{"formula": "KNiO6I", "sg": "P312", "xc": "r²SCAN", "remark": "doubtful: two programs disagree under PBEsol", "optical reflectance for 589 nm light [%]": 30.32, "imaginary part of the refractive index at 589 nm": 0.978, "refractive index at 193 nm": 1.240}
{"formula": "ordered SrRhGe0.5Si0.5", "sg": "P4mm", "xc": "vdW-DF2", "optical reflectance for 589 nm light [%]": 42.30, "refractive index at 589 nm": 2.157, "imaginary part of the refractive index at 589 nm": 2.233, "refractive index at 193 nm": 1.287, "imaginary part of the refractive index at 193 nm": 1.381}
{"formula": "CoPdAs", "sg": "F-43m", "xc": "r²SCAN", "optical reflectance for 589 nm light [%]": 43.05, "imaginary part of the refractive index at 589 nm": 2.304, "imaginary part of the refractive index at 193 nm": 1.302}
{"formula": "V2CrC2", "sg": "Cmc21", "xc": "r²SCAN", "remark": "doubtful: two programs disagree under PBEsol", "optical reflectance for 589 nm light [%]": 58.09, "imaginary part of the refractive index at 589 nm": 3.619}
{"formula": "HfVSi4C6", "sg": "Cm", "xc": "GGA-PBEsol", "optical reflectance for 589 nm light [%]": 35.88, "refractive index at 589 nm": 3.863, "imaginary part of the refractive index at 589 nm": 0.672, "refractive index at 193 nm": 2.025, "imaginary part of the refractive index at 193 nm": 1.787}
{"formula": "Ru3Co2Al5", "sg": "R-3m", "case": "at 3 GPa", "xc": "GGA-PBEsol", "optical reflectance for 589 nm light [%]": 48.27, "refractive index at 589 nm": 2.927, "imaginary part of the refractive index at 589 nm": 2.685, "refractive index at 193 nm": 2.520, "imaginary part of the refractive index at 193 nm": 1.788}
{"formula": "Al2F3", "sg": "C2/m", "xc": "GGA-PBEsol", "optical reflectance for 589 nm light [%]": 9.599, "refractive index at 589 nm": 1.704, "imaginary part of the refractive index at 589 nm": 0.478, "refractive index at 193 nm": 1.695, "imaginary part of the refractive index at 193 nm": 0.671}
{"formula": "Nb4RhCu", "sg": "Cmmm", "xc": "r²SCAN", "optical reflectance for 589 nm light [%]": 59.76, "imaginary part of the refractive index at 589 nm": 3.778, "refractive index at 193 nm": 1.073, "imaginary part of the refractive index at 193 nm": 2.596}